Simulation summary

compound  symmetry  method  remark  enthalpy of formation [eV per atom]  expt.
InPdPtLa  R3m  PET-OMat-S (machine-learned potential)  -  -0.86  -
ordered In0.5Ga0.5As0.75Sb0.25  P3m1  PET-OMat-S (machine-learned potential)  -  -0.18  -
ordered Sn0.5Ge0.2Si0.3  Imm2  rev-vdW-DF2  doubtful: it includes the strain energy of another functional's geometry  0.13  -
FeNaS3  R-3  r2SCAN  -  -0.45  -
OsK2O2Br3Cl  Fmm2  MS0  -  -1.22  -
ordered Ge0.25Si0.75  I-42d  LDA  -  0.01  -
In3TePS  P3m1  TM  -  -0.29  -
AlB2  P6/mmm  rSCAN  -  -0.06  formation enthalpy = -16 kcal/mol (298 K)
Nb4Rh  I4/m  HSE06  -  -0.28  -
NaSr2AcTeSe3  Pm  MACE-MPA-0 (machine-learned potential)  -  -1.81  -
WTaCSe2  P3m1  HSE06+D3(BJ)  -  -0.57  -
PtFeSi2  P4/mmm  MACE-MPA-0 (machine-learned potential)  -  -0.24  -
ordered Hf0.5Zr1.5Ag  P4mm  r2SCAN+D3(BJ)-ATM  -  -0.10  -
AlNiLa  C2/m  PBEsol  -  -0.52  -
AlSiO3  P-31m  MS-B86bl  -  -2.63  -
Y4PAsBi2  P2/m  PBEsol  -  -1.27  -
Al2GaCo3  P4/mmm  MACE-MPA-0 (machine-learned potential)  -  -0.50  -
ScLa4  R-3m  PBEsol  -  0.04  -
RuAl2  I4/mmm  TPSS  doubtful: it includes the strain energy of another functional's geometry  -0.67  -
Li2B  R-3m  BLYP  -  -0.19  -
TiTaAgC  R3m  TM  -  -0.42  -
CdHg3S3Se  R3m  LDA  -  -0.34  -
ordered Cd0.25Hg0.25Zn0.5S  R3m  PBEsol  -  -0.59  -
ZnIn4P4Se  R3m  r2SCAN+rVV10  -  -0.43  -